Relaxed structures from a DFT study of gaseous Pt(NH2)(acac); name: (acetylacetonato)(amido)platinum

They can include metastable forms and fragments. An ion may have rearranged or come apart. Learned potentials proposed many of the starting structures.

The neutral form of Pt(NH2)(acac) (5 C, 9 H, 1 N, 2 O and 1 Pt atoms, singlet), relaxed in ωB97X-D3(BJ):
18
pbc="F F F"
Pt -1.36 1.336 -0.97
N -2.544 2.51 -1.809
H -3.513 2.644 -1.546
H -2.309 3.109 -2.592
C 1.537 0.985 2.204
C 0.697 0.53 1.037
O -0.066 1.433 0.563
C 0.796 -0.784 0.564
C 0.041 -1.261 -0.514
C 0.19 -2.689 -0.975
O -0.805 -0.583 -1.183
H 2.183 0.184 2.587
H 2.157 1.839 1.89
H 0.874 1.339 3.008
H 1.49 -1.464 1.056
H -0.785 -3.194 -0.901
H 0.484 -2.696 -2.036
H 0.933 -3.239 -0.384

The cation of Pt(NH2)(acac) (5 C, 9 H, 1 N, 2 O and 1 Pt atoms, charge +1, doublet), relaxed in ωB97X-D3(BJ):
18
pbc="F F F"
Pt 1.599 0.178 1.423
N 2.765 1.653 1.715
H 3.516 1.696 2.4
H 2.685 2.508 1.168
C -1.233 -2.779 0.361
C -0.496 -1.479 0.352
O 0.46 -1.389 1.208
C -0.842 -0.45 -0.545
C -0.232 0.795 -0.657
C -0.702 1.806 -1.662
O 0.772 1.244 0.045
H -1.599 -2.98 1.379
H -0.53 -3.586 0.101
H -2.072 -2.783 -0.345
H -1.672 -0.646 -1.222
H -1.543 1.423 -2.252
H -1.008 2.723 -1.137
H 0.132 2.066 -2.332

The anion of Pt(NH2)(acac) (5 C, 9 H, 1 N, 2 O and 1 Pt atoms, charge -1, doublet), relaxed in ωB97X-D3(BJ):
18
pbc="F F F"
Pt -1.63 1.116 -1.39
N -2.668 2.711 -1.884
H -3.322 3.048 -1.185
H -2.128 3.51 -2.2
C 1.432 1.016 2.14
C 0.588 0.557 0.951
O -0.177 1.413 0.462
C 0.746 -0.786 0.512
C 0.052 -1.374 -0.565
C 0.347 -2.833 -0.893
O -0.805 -0.837 -1.316
H 2.087 0.224 2.536
H 2.048 1.874 1.828
H 0.76 1.366 2.939
H 1.459 -1.413 1.051
H -0.589 -3.411 -0.826
H 0.702 -2.901 -1.934
H 1.098 -3.278 -0.224

The neutral form of Pt(NH2) (2 H, 1 N and 1 Pt atoms, doublet), relaxed in ωB97X-D3(BJ):
4
pbc="F F F"
Pt 1.161 -1.095 0.446
N -0.132 0.126 -0.049
H 0.068 0.927 -0.629
H -1.097 0.043 0.232

The cation of Pt(NH2) (2 H, 1 N and 1 Pt atoms, charge +1, triplet), relaxed in ωB97X-D3(BJ):
4
pbc="F F F"
Pt 1.174 -1.1 0.46
N -0.134 0.126 -0.052
H 0.072 0.944 -0.622
H -1.112 0.03 0.215

The anion of Pt(NH2) (2 H, 1 N and 1 Pt atoms, charge -1, singlet), relaxed in ωB97X-D3(BJ):
4
pbc="F F F"
Pt 0.18 -1.224 -1.043
N -0.286 0.343 0.003
H -0.473 -0.001 0.949
H 0.579 0.882 0.091
